Computed values

* tetragonal K2RuClBr5 in I4mm, No. 107: GGA-PBEsol lowest optical phonon at the zone centre (negative if imaginary) -25.45 cm⁻¹
* tetragonal GaAs in P4_2/mnm, No. 136, (001) plane strained biaxially by +1.2%: GFN1-xTB (tight binding) lowest optical phonon at the zone centre (negative if imaginary) 22.95 cm⁻¹